Simulation summary

CCSD(T)//ωB97X-D3(BJ) gives the gas-phase abstraction reaction of HfF4 with CH3 to give HfF3 and CH3F (remark: the same calculation in ωB97M-V missed its lab check on activation energies; strong spin-orbit coupling is left out; its basis overbinds saddles with such heavy atoms, so the barrier is probably too low) an enthalpy of the doublet transition state relative to the separated reactants at 298 K of 226.4 kJ/mol. r2SCAN-D4//PBE0-D3(BJ) predicts that the gas-phase reaction Zr(NEt2)4 + H2O → Zr(NEt2)3(OH) + HNEt2 (remark: not checked against measurements; the reactants first form a complex; the barrier from the reactants' complex may be much higher) has a HTS − ΣH(separated reactants) at 298 K, one step of -27.0 kJ/mol. ωB97M-V//ωB97X-D3(BJ) gives the gas-phase ligand exchange MoO2F2 + SiH2Cl2 → MoO2ClF + SiH2ClF (remark: not checked against measurements) an activation enthalpy at 298 K relative to the separated reactants on the singlet surface of 45.2 kJ/mol. CCSD(T)//PBE0-D3(BJ) predicts that the gas-phase reaction ZnHEt → ZnH2 + C2H4 (remark: not checked against measurements) has a single-step barrier height in enthalpy at 298 K of 183.0 kJ/mol. r2SCAN-D4//PBE0-D3(BJ) gives the gas-phase reaction AlMe2Cl + NH3 → AlMeCl(NH2) + CH4 (remark: not checked against measurements; the barrier from the reactants' complex may be much higher) a HTS − ΣH(separated reactants) at 298 K, one step of -3.3 kJ/mol. r2SCAN-D4//ωB97X-D3(BJ) predicts that the gas-phase oxidative addition Rh(acac) + NH3 → RhH(acac)(NH2) (acac: acetylacetonate) (remark: the same calculation in ωB97M-V missed its lab check on activation energies; a ground state's spin is unsure) has a transition-state enthalpy relative to the separated reactants at 298 K for the triplet pathway of -37.9 kJ/mol. ωB97M-V predicts that the gas-phase reaction Hf(OEt)4 → HfH(OEt)3 + MeCHO (remark: not checked against measurements; the saddle lies below the separated products) has a single-step barrier height in enthalpy at 298 K of 197.6 kJ/mol, a one-step Gibbs energy of the transition state relative to the reactants at 298 K and 1 bar of 206 kJ/mol, a one-step Gibbs energy of the transition state relative to the reactants at 500 K and 1 bar of 209 kJ/mol, a one-step Gibbs energy of the transition state relative to the reactants at 700 K and 1 bar of 212 kJ/mol and an entropy of activation at 298 K and 1 bar (one step) of -27 J/(mol K). ωB97M(2)//PBE0-D3(BJ) predicts that the gas-phase reaction W(OEt)6 + NH3 → W(NH2)(OEt)5 + EtOH (remark: not checked against measurements; the barrier from the reactants' complex may be much higher) has a HTS − ΣH(separated reactants) at 298 K, one step of 103.3 kJ/mol.